Calculations on the gas-phase dissociative ionization e⁻ + Mg(NH2)(OiPr) → Mg(NH2) + OiPr⁺ (rearranged) + 2 e⁻ with ωB97M-V//ωB97X-D3(BJ) (remark: not checked against measurements) yield a thermochemical threshold at 0 K of 9.76 eV.

With RPBE//r2SCAN+rVV10, we obtain for the reaction La* + 3 F* + 3 HBr(g) → La vacancy + LaBr3(g) + 3 HF(g) at a top La atom (originally bonded to 9 F) on LaF3(0001) (1.33 nm² cell) (remark: r2SCAN+rVV10 missed its lab check on which materials etch) a net reaction energy per atom removed of 3.24 eV.